First-principles data

crystal & space group & case & functional & result \\
\hline
magnesium mercury arsenide MgHg3As16 & P-1 & temperature: 600, carriers: electrons, doping: 19 & AMSET, without screening, in r2SCAN with spin-orbit coupling & mobility of electrons at 600 K by AMSET 53 cm²/(V s); Seebeck coefficient with 10¹⁹ electrons per cm³ at 600 K by AMSET -401 μV/K; peak power factor with electrons at 600 K by AMSET 31.6 μW/(cm K²) \\
Se2S & C2 & temperature: 600, bands: hse06, carriers: electrons, doping: 19 & AMSET without the carriers' screening of phonons (r2SCAN's bands fitted to HSE06's, with spin-orbit coupling) & mobility of electrons at 600 K by AMSET 26 cm²/(V s); mobility of electrons at 600 K by AMSET along the second-best axis 20 cm²/(V s); share of polar phonons in the pure crystal's scattering of electrons at 600 K 35 %; rate at which polar phonons scatter electrons in the pure crystal at 600 K 37.0 per ps; mobility with 10¹⁹ electrons per cm³ at 600 K by AMSET 20 cm²/(V s); conductivity with 10¹⁹ electrons per cm³ at 600 K by AMSET 33 S/cm \\
sodium lanthanum tin telluride NaLaSn3Te5 & R3m & temperature: 600, bands: hse06, carriers: electrons, doping: 19 & AMSET without the carriers' screening of phonons (r2SCAN's bands fitted to HSE06's, with spin-orbit coupling) & mobility of electrons at 600 K by AMSET 11 cm²/(V s); mobility of electrons at 600 K by AMSET along the second-best axis 16 cm²/(V s); share of polar phonons in the pure crystal's scattering of electrons at 600 K 89 %; rate at which polar phonons scatter electrons in the pure crystal at 600 K 198.2 per ps; mobility with 10¹⁹ electrons per cm³ at 600 K by AMSET 11 cm²/(V s); conductivity with 10¹⁹ electrons per cm³ at 600 K by AMSET 18 S/cm \\
BiScGe2Te6 & R3 & temperature: 600, bands: hse06, carriers: electrons, doping: 19 & AMSET without the carriers' screening of phonons (r2SCAN's bands fitted to HSE06's, with spin-orbit coupling) & mobility of electrons at 600 K by AMSET 13 cm²/(V s); mobility of electrons at 600 K by AMSET along the second-best axis 19 cm²/(V s); share of polar phonons in the pure crystal's scattering of electrons at 600 K 92 %; rate at which polar phonons scatter electrons in the pure crystal at 600 K 128.3 per ps; mobility with 10¹⁹ electrons per cm³ at 600 K by AMSET 11 cm²/(V s); conductivity with 10¹⁹ electrons per cm³ at 600 K by AMSET 18 S/cm \\
ScSiSe3 & R-3 & temperature: 600, bands: hse06, carriers: electrons, doping: 19 & AMSET without the carriers' screening of phonons (r2SCAN's bands fitted to HSE06's, with spin-orbit coupling) & mobility of electrons at 600 K by AMSET 11 cm²/(V s); mobility of electrons at 600 K by AMSET along the second-best axis 17 cm²/(V s); share of polar phonons in the pure crystal's scattering of electrons at 600 K 98 %; rate at which polar phonons scatter electrons in the pure crystal at 600 K 174.9 per ps; mobility with 10¹⁹ electrons per cm³ at 600 K by AMSET 9 cm²/(V s); conductivity with 10¹⁹ electrons per cm³ at 600 K by AMSET 14 S/cm \\
sodium gold antimonide Na2AuSb & Cmcm & temperature: 600, bands: hse06, carriers: electrons, doping: 19 & AMSET without the carriers' screening of phonons (r2SCAN's bands fitted to HSE06's, with spin-orbit coupling) & mobility of electrons at 600 K by AMSET 89 cm²/(V s); mobility of electrons at 600 K by AMSET along the second-best axis 34 cm²/(V s); share of polar phonons in the pure crystal's scattering of electrons at 600 K 95 %; rate at which polar phonons scatter electrons in the pure crystal at 600 K 77.4 per ps; mobility with 10¹⁹ electrons per cm³ at 600 K by AMSET 80 cm²/(V s); conductivity with 10¹⁹ electrons per cm³ at 600 K by AMSET 128 S/cm \\
copper tin phosphide Cu4SnP10 & R3m & temperature: 600, bands: hse06, carriers: electrons, doping: 19 & AMSET without the carriers' screening of phonons (r2SCAN's bands fitted to HSE06's, with spin-orbit coupling) & mobility of electrons at 600 K by AMSET 350 cm²/(V s); mobility of electrons at 600 K by AMSET along the second-best axis 321 cm²/(V s); share of polar phonons in the pure crystal's scattering of electrons at 600 K 94 %; rate at which polar phonons scatter electrons in the pure crystal at 600 K 19.0 per ps; mobility with 10¹⁹ electrons per cm³ at 600 K by AMSET 237 cm²/(V s); conductivity with 10¹⁹ electrons per cm³ at 600 K by AMSET 380 S/cm \\
lead zirconium sulfide PbZrS3 & Pnma & temperature: 600, bands: hse06, carriers: electrons, doping: 19 & AMSET without the carriers' screening of phonons (r2SCAN's bands fitted to HSE06's, with spin-orbit coupling) & mobility of electrons at 600 K by AMSET 18 cm²/(V s); mobility of electrons at 600 K by AMSET along the second-best axis 15 cm²/(V s); share of polar phonons in the pure crystal's scattering of electrons at 600 K 99 %; rate at which polar phonons scatter electrons in the pure crystal at 600 K 205.3 per ps; mobility with 10¹⁹ electrons per cm³ at 600 K by AMSET 16 cm²/(V s); conductivity with 10¹⁹ electrons per cm³ at 600 K by AMSET 26 S/cm \\
lithium silver nickel oxide LiAg3Ni2O6 & C2/m & temperature: 600, bands: hse06, carriers: electrons, doping: 19 & AMSET without the carriers' screening of phonons (r2SCAN's bands fitted to HSE06's, with spin-orbit coupling) & mobility of electrons at 600 K by AMSET 80 cm²/(V s); mobility of electrons at 600 K by AMSET along the second-best axis 91 cm²/(V s); share of polar phonons in the pure crystal's scattering of electrons at 600 K 95 %; rate at which polar phonons scatter electrons in the pure crystal at 600 K 34.7 per ps; mobility with 10¹⁹ electrons per cm³ at 600 K by AMSET 59 cm²/(V s); conductivity with 10¹⁹ electrons per cm³ at 600 K by AMSET 94 S/cm \\
copper gold tantalum telluride Cu3Au3Ta2Te8 & R3m & temperature: 600, bands: hse06, carriers: electrons, doping: 19 & AMSET without the carriers' screening of phonons (r2SCAN's bands fitted to HSE06's, with spin-orbit coupling) & mobility of electrons at 600 K by AMSET 15 cm²/(V s); mobility of electrons at 600 K by AMSET along the second-best axis 14 cm²/(V s); share of polar phonons in the pure crystal's scattering of electrons at 600 K 78 %; rate at which polar phonons scatter electrons in the pure crystal at 600 K 49.1 per ps; mobility with 10¹⁹ electrons per cm³ at 600 K by AMSET 10 cm²/(V s); conductivity with 10¹⁹ electrons per cm³ at 600 K by AMSET 16 S/cm \\
Ra2AuP & Fm-3m & temperature: 600, bands: hse06, carriers: electrons, doping: 19 & AMSET without the carriers' screening of phonons (r2SCAN's bands fitted to HSE06's, with spin-orbit coupling) & mobility of electrons at 600 K by AMSET 144 cm²/(V s); mobility of electrons at 600 K by AMSET along the second-best axis 144 cm²/(V s); share of polar phonons in the pure crystal's scattering of electrons at 600 K 95 %; rate at which polar phonons scatter electrons in the pure crystal at 600 K 69.2 per ps; mobility with 10¹⁹ electrons per cm³ at 600 K by AMSET 131 cm²/(V s); conductivity with 10¹⁹ electrons per cm³ at 600 K by AMSET 210 S/cm \\
sodium silver nickel oxide NaAg3Ni2O6 & R-3c & temperature: 600, bands: hse06, carriers: electrons, doping: 19 & AMSET without the carriers' screening of phonons (r2SCAN's bands fitted to HSE06's, with spin-orbit coupling) & mobility of electrons at 600 K by AMSET 31 cm²/(V s); mobility of electrons at 600 K by AMSET along the second-best axis 44 cm²/(V s); share of polar phonons in the pure crystal's scattering of electrons at 600 K 82 %; rate at which polar phonons scatter electrons in the pure crystal at 600 K 39.0 per ps; mobility with 10¹⁹ electrons per cm³ at 600 K by AMSET 23 cm²/(V s); conductivity with 10¹⁹ electrons per cm³ at 600 K by AMSET 37 S/cm \\
AgAuSiSe3 & P21/c & - & AMSET without the carriers' screening of phonons (r2SCAN's bands fitted to HSE06's, with spin-orbit coupling) & mobility of electrons at 600 K by AMSET 10 cm²/(V s); peak power factor with electrons at 600 K by AMSET 13.3 μW/(cm K²); Seebeck coefficient with 10¹⁹ electrons per cm³ at 600 K by AMSET -473 μV/K; peak figure of merit with electrons at 600 K for an assumed lattice 0.54; mobility of electrons at 600 K by AMSET along the second-best axis 2 cm²/(V s); rate at which polar phonons scatter electrons in the pure crystal at 600 K 190.3 per ps \\
scandium carbide Sc4C3 & I-43d & - & AMSET without the carriers' screening of phonons (r2SCAN's bands fitted to HSE06's, with spin-orbit coupling) & mobility of electrons at 600 K by AMSET 34 cm²/(V s); peak power factor with electrons at 600 K by AMSET 17.4 μW/(cm K²); Seebeck coefficient with 10¹⁹ electrons per cm³ at 600 K by AMSET -381 μV/K; peak figure of merit with electrons at 600 K for an assumed lattice 0.70; mobility of electrons at 600 K by AMSET along the second-best axis 34 cm²/(V s); rate at which polar phonons scatter electrons in the pure crystal at 600 K 74.8 per ps \\
lutetium carbide Lu4C3 & I-43d & temperature: 600, bands: hse06, carriers: electrons, doping: 19 & AMSET without the carriers' screening of phonons (r2SCAN's bands fitted to HSE06's, with spin-orbit coupling) & mobility of electrons at 600 K by AMSET 39 cm²/(V s); mobility of electrons at 600 K by AMSET along the second-best axis 39 cm²/(V s); share of polar phonons in the pure crystal's scattering of electrons at 600 K 93 %; rate at which polar phonons scatter electrons in the pure crystal at 600 K 102.3 per ps; mobility with 10¹⁹ electrons per cm³ at 600 K by AMSET 36 cm²/(V s); conductivity with 10¹⁹ electrons per cm³ at 600 K by AMSET 58 S/cm \\
silicon telluride & C2/c & - & AMSET without the carriers' screening of phonons (r2SCAN's bands fitted to HSE06's, with spin-orbit coupling) & mobility of electrons at 600 K by AMSET 21 cm²/(V s); peak power factor with electrons at 600 K by AMSET 22.0 μW/(cm K²); Seebeck coefficient with 10¹⁹ electrons per cm³ at 600 K by AMSET -510 μV/K; peak figure of merit with electrons at 600 K for an assumed lattice 0.99; mobility of electrons at 600 K by AMSET along the second-best axis 10 cm²/(V s); rate at which polar phonons scatter electrons in the pure crystal at 600 K 64.8 per ps \\
Sr4BiAsO & I4mm & - & AMSET without the carriers' screening of phonons (r2SCAN's bands fitted to HSE06's, with spin-orbit coupling) & mobility of electrons at 600 K by AMSET 24 cm²/(V s); peak power factor with electrons at 600 K by AMSET 3.3 μW/(cm K²); Seebeck coefficient with 10¹⁹ electrons per cm³ at 600 K by AMSET -251 μV/K; peak figure of merit with electrons at 600 K for an assumed lattice 0.15; mobility of electrons at 600 K by AMSET along the second-best axis 32 cm²/(V s); rate at which polar phonons scatter electrons in the pure crystal at 600 K 220.2 per ps \\
silver copper tantalum telluride AgCu2TaTe4 & P-42m & temperature: 600, bands: hse06, carriers: electrons, doping: 19 & AMSET without the carriers' screening of phonons (r2SCAN's bands fitted to HSE06's, with spin-orbit coupling) & mobility of electrons at 600 K by AMSET 26 cm²/(V s); mobility of electrons at 600 K by AMSET along the second-best axis 29 cm²/(V s); share of polar phonons in the pure crystal's scattering of electrons at 600 K 80 %; rate at which polar phonons scatter electrons in the pure crystal at 600 K 37.7 per ps; mobility with 10¹⁹ electrons per cm³ at 600 K by AMSET 17 cm²/(V s); conductivity with 10¹⁹ electrons per cm³ at 600 K by AMSET 28 S/cm \\
Th3As4 & I-43d & temperature: 600, bands: hse06, carriers: electrons, doping: 19 & AMSET without the carriers' screening of phonons (r2SCAN's bands fitted to HSE06's, with spin-orbit coupling) & mobility of electrons at 600 K by AMSET 104 cm²/(V s); mobility of electrons at 600 K by AMSET along the second-best axis 104 cm²/(V s); share of polar phonons in the pure crystal's scattering of electrons at 600 K 98 %; rate at which polar phonons scatter electrons in the pure crystal at 600 K 47.2 per ps; mobility with 10¹⁹ electrons per cm³ at 600 K by AMSET 95 cm²/(V s); conductivity with 10¹⁹ electrons per cm³ at 600 K by AMSET 153 S/cm \\
Hg2Cd2ZnTe5 & I-4m2 & - & AMSET without the carriers' screening of phonons (r2SCAN's bands fitted to HSE06's, with spin-orbit coupling) & mobility of electrons at 600 K by AMSET 441 cm²/(V s); peak power factor with electrons at 600 K by AMSET 4.3 μW/(cm K²); Seebeck coefficient with 10¹⁹ electrons per cm³ at 600 K by AMSET -94 μV/K; peak figure of merit with electrons at 600 K for an assumed lattice 0.22; mobility of electrons at 600 K by AMSET along the second-best axis 464 cm²/(V s); rate at which polar phonons scatter electrons in the pure crystal at 600 K 47.8 per ps \\